Calculated properties

We ran r2SCAN on Sr2PH [P21/c, no. 14] and found that its me* along [101] is 0.67 m0, its me*[010] is 1.3 m0 and its electron effective mass at 3° from [10−1] is 2.2 m0.

When CrSBr [Pmmn, no. 59] is calculated with r2SCAN+rVV10, the Cr 3d orbital occupancy per atom is 4.7, the occupied Cr 3d band center relative to the valence band maximum is -2.28 eV, the S 3p orbital occupancy per atom is 4.6, the occupied S 3p band center relative to the valence band maximum is -3.18 eV, the Br 4p orbital occupancy per atom is 5.4 and the occupied Br 4p band center relative to the valence band maximum is -2.66 eV.

When C12H11Cl2N5O2 [P-1, no. 2] is calculated with r2SCAN+rVV10, the effective electron mass at 4° to the a direction is 5.0 m0 and the electron effective mass at 6° from [111] is 38 m0.

When Hg3H2As2O8 [C2/c, no. 15] is calculated with r2SCAN+rVV10, the band gap pressure coefficient is -42.8 meV/GPa, the calculated V(dE_g/dV) is 1.70 eV, the calculated V(∂Eg^dir/∂V) is 1.05 eV and the bulk modulus under hydrostatic loading is 39.7 GPa.